Calculated properties

According to r2SCAN+rVV10, Ca₃La₈N₉H₂ (205̄) (space group C2/m) has a surface energy of 0.9 J/m2.

At the r2SCAN+rVV10 level, KBaAs (111) (space group F4̄3m) (remark: may be polar) shows a surface energy of 0.4 J/m2.

At the GGA-PBE level, ordered Ba₀.₅Sr₀.₅Pt₂ (111) (space group F4̄3m) shows a surface energy of 0.9 J/m2.

According to GGA-PBE, ThB₂ (101̄1) (space group P6/mmm) has a surface energy of 1.7 J/m2.

According to r²SCAN, Ni₃GaSb (101̄2) (space group P6̄m2) (no spin) has a surface energy of 1.6 J/m2.

According to r2SCAN+rVV10, Zr₂ReCu (110) (space group Fm3̄m) has a surface energy of 2.2 J/m2.

At the r²SCAN level, Cu₂SnO₃ (201̄) (space group C2/m) (remark: perhaps lowered by a distortion) shows a surface energy of 0.7 J/m2.

According to r²SCAN, B2 RhGa (100) (space group Pm3̄m) has a surface energy of 1.5 J/m2.